First-principles data

surface reaction C2H5(ads) + O(ads) → CH3CH(ads) + OH(ads) on Ru(10-15) by rev-vdW-DF2 (remark: this method missed its lab check) => energy barrier measured from the isolated adsorbed reactants 1.55 eV
InGaZnO4 in the amorphous phase, Zn atom (bonded to 4 O; to 5 O without the defect; 2.16 Å from the defect) at an O vacancy holding one H (charge +1; as H on metal; the missing O was bonded to 1 Ga and 2 Zn; nearest metals Ga at 1.7 Å, Zn at 2.2 Å, Zn at 2.3 Å, Ga at 3.2 Å and Ga at 3.4 Å) by HSE06 on r2SCAN geometries (remark: such values missed their lab check; a learned potential made the glass) => ⁶⁷Zn quadrupole coupling constant (C_Q) 14.3 MHz
OH-terminated amorphous SiO2 (4.1 OH nm⁻²), tricarbonyl(cycloheptatriene)molybdenum adsorbed on a full inhibitor layer of trimethoxy(propyl)silane (bound by Si(nPr)(OMe)3 + H* → SiC5H13O2* + CH4O; 2.8 per nm²), less one molecule per cell,, 1.45 nm² cell by transition-state theory on HSE06-D3(BJ)//r2SCAN+rVV10 (remark: not checked against measurements; one patch of a glass that a learned potential made; the slab has a lower form; with estimated vibrations) => activation energy of non-dissociative desorption at 250 °C (Arrhenius) 0.89 eV, log10 of the rate constant for non-dissociative desorption in s⁻¹ at 150 °C 7.4, log10 of the rate constant for non-dissociative desorption in s⁻¹ at 250 °C 9.4, log10 of the rate constant for non-dissociative desorption in s⁻¹ at 350 °C 10.8
hydroxylated monoclinic HfO2(-111), with 2.3 terminal OH and 2.3 bridging OH per nm², reaction O-H* + Hf(MeCp)2Me(OMe) → O-Hf(MeCp)Me(OMe)* + MeCpH (first ligand exchange), 1.31 nm² cell by transition-state theory on HSE06-D3(BJ)//r2SCAN+rVV10 (remark: r2SCAN+rVV10 missed its lab check on barriers; a higher saddle may lie on the way; crowded by its periodic images) => log k (base 10, s⁻¹) referenced to the adsorbed state, T = 100 °C -3.9, log k (base 10, s⁻¹) referenced to the adsorbed state, T = 200 °C -0.4, log k (base 10, s⁻¹) referenced to the adsorbed state, T = 300 °C 1.9, log k (base 10, s⁻¹) referenced to the adsorbed state, T = 400 °C 3.5
Si (silicon), interstitial Nb atom, charge 0, spin 1/2, about C3v symmetry, nucleus: Nb with 10 Si at 2.45 to 2.81 Å, part of the defect and with the most spin by PBEsol on HSE06 geometries (remark: not checked against measurements; sensitive to the k-mesh) => CQ(⁹³Nb) -14.0 MHz